{"formula": "SrCa2AgN", "sg": "P4/mmm, no. 123", "xc": "r2SCAN+rVV10", "average atomic basin volume of strontium from Bader analysis [Å^3]": 20.7, "average atomic basin volume of calcium from Bader analysis [Å^3]": 15.8, "average atomic basin volume of silver from Bader analysis [Å^3]": 49.0, "average atomic basin volume of nitrogen from Bader analysis [Å^3]": 21.0}
{"formula": "CsPmCdTe3", "sg": "Cmcm", "xc": "r2SCAN+rVV10", "remark": "4f levels left out", "hull distance [meV atom⁻¹]": 0.0, "density ρ [g cm⁻³]": 5.63, "formation energy per atom including spin-orbit coupling [eV/atom]": -1.307}
{"formula": "NdRhGe2", "sg": "Cmcm", "xc": "r²SCAN", "stiffness matrix element C11 [GPa]": 157, "stiffness matrix element C12 [GPa]": 72.6, "stiffness matrix element C13 [GPa]": 75.7, "stiffness matrix element C22 [GPa]": 187, "stiffness matrix element C23 [GPa]": 108, "stiffness matrix element C33 [GPa]": 164}
{"formula": "ScZr3P4", "sg": "P2/c, no. 13", "xc": "r²SCAN", "formation enthalpy [eV/atom]": -1.57}
{"formula": "C12H20BPSi", "sg": "P2_1, no. 4", "xc": "r2SCAN+rVV10", "distance between the nearest carbon and hydrogen atoms [Å]": 1.08, "distance between the nearest boron and hydrogen atoms [Å]": 1.21, "nearest-neighbour C–C distance [Å]": 1.39, "distance between the nearest carbon and phosphorus atoms [Å]": 1.83, "distance between the nearest silicon and carbon atoms [Å]": 1.86}
{"formula": "SrIn2S4", "sg": "Cmcm, no. 63", "xc": "r²SCAN", "avg. Bader charge (Sr) [e]": 1.55, "avg. Bader charge (In) [e]": 1.44, "avg. Bader charge (S) [e]": -1.11}
{"formula": "CaPt2Zn2", "sg": "I4/mmm, no. 139", "xc": "r²SCAN", "ρλ product along the least favorable axis [×10⁻¹⁶ Ω m²]": 43.7}
{"formula": "MnAlCr2Se6", "sg": "R3", "xc": "r²SCAN", "Mn 3d contribution to N(E_F) in states per eV per Mn atom": 0.55, "Al 3p contribution to N(E_F) in states per eV per Al atom": 0.057, "Cr 3d contribution to N(E_F) in states per eV per Cr atom": 0.24, "Se 4p contribution to N(E_F) in states per eV per Se atom": 0.33}
{"formula": "La8CoRuPt2", "sg": "P2/m, no. 10", "xc": "r²SCAN", "formation enthalpy [eV/atom]": -0.48}
{"formula": "Te2O5", "sg": "P2_1, no. 4", "xc": "r²SCAN", "linear pressure coefficient of E_g [meV/GPa]": 69.1, "calculated bandgap volume deformation potential α_V [eV]": -2.94, "K [GPa]": 42.5}
{"formula": "La2CoCu", "sg": "P4/mmm, no. 123", "xc": "r²SCAN", "Im ε_inter at ħω = 3 eV": 14, "Im ε_inter at ħω = 5 eV": 8.6}
{"formula": "Y2Zn3Al", "sg": "Imm2, no. 44", "xc": "r²SCAN", "lightness (L*)": 75, "a*": 10, "b* value": 18, "colour coordinate C* (CIELAB)": 21}
{"formula": "MgTiF6", "sg": "R-3", "xc": "r²SCAN", "stiffness matrix element C11 [GPa]": 53.3, "stiffness matrix element C12 [GPa]": -28.5, "stiffness matrix element C13 [GPa]": 14.3, "stiffness matrix element C33 [GPa]": 85.6, "stiffness matrix element C44 [GPa]": 41.7, "stiffness matrix element C14 [GPa]": -19.2}
{"formula": "Ca2MgPt4Sb3", "sg": "P-4m2", "xc": "r²SCAN", "V/N [Å3/atom]": 21.9}
{"formula": "C11H13FO4", "sg": "C2, no. 5", "xc": "r2SCAN+rVV10", "effective electron mass in the b direction [m_0]": 2.8, "electron effective mass along [100] [m_0]": 12}
{"formula": "Ba2BiAlSe5", "sg": "Cmc2_1, no. 36", "xc": "r2SCAN+rVV10", "occupation n_5p per Ba atom": 6.0, "normalized first moment of the occupied Ba 5p projected density of states about the VBM [eV]": -12.22, "occupation n_6s per Bi atom": 2.0, "normalized first moment of the occupied Bi 6s projected density of states about the VBM [eV]": -9.82, "occupation n_6p per Bi atom": 2.3, "occupation n_3p per Al atom": 1.7}